* Hf2BiLiO6 (space group P4/mmm): SevenNet-0 (machine-learned potential) atomic volume 13.7 Å^3/atom